Compound; Symmetry; Theory; Elastic constant C44 [GPa]; Poisson's ratio (Hill average); Longitudinal speed of sound in a polycrystal [km/s]; Transverse speed of sound in a polycrystal [km/s]; Elastic Debye temperature [K]
La2AuZnSi2; P-6m2; PET-MAD-S 1.6 (machine-learned potential); 38.18; 0.277; 4.225; 2.348; 273.8